With r2SCAN+rVV10, we obtain for the band of the O-H stretch of OH bonded to Ga and In (mixed with the O-H stretch of OH bonded to two Zn; one mode per cell) at the reacting site after the step O-H* + O-SiH3* → (O)2SiH2* + H2 (earlier: SiH3(NiPr2) binds at O-H and loses NiPr2 as HNiPr2) on amorphous InGaZnO4 slab bearing 6.9 OH per square nanometer of surface (cell area 1.2 nm²) (remark: such values missed their lab check in r2SCAN+rVV10; one small patch, and a learned potential made the glass; the product may have lower forms) a harmonic wavenumber of 3768 cm-1, an anharmonic wavenumber (Morse estimate) of 3581 cm-1 and a harmonic wavenumber with D in place of H of 2743 cm-1.
With PBEsol, we obtain for the band of the rock of CH3 bonded to Si (the highest in wavenumber of 3 such; 3 modes per cell) at the reacting site before the step O-SiMe3* + GaMe3 → O-GaMe2* + SiMe4 (earlier: SiMe3(NMe2) binds at O-H and loses NMe2 as HNMe2) on α-cristobalite SiO2(101) with 4.9 single silanols per nm² (1.6 nm² cell) (remark: such values missed their lab check in r2SCAN+rVV10) a harmonic wavenumber (intensity-weighted mean) of 831 cm-1.
With PBEsol at r2SCAN's lattice, we obtain for the Ti_Hf-N_i associate in monoclinic HfO2 [No. 14] (charge +2, C1 symmetry, local vibrational mode: the highest of 2) (remark: its lab check passed, but had no case like this) a harmonic wavenumber of 1080 cm-1.
Calculations on the B_C-H_i associate in 3C-SiC [No. 216] (3C polytype, charge 0, C2v symmetry, local vibrational mode: the 2nd highest of 3, a bend or wag of H across its bond to B) with RPBE at r2SCAN's lattice yield a harmonic wavenumber of 1575 cm-1.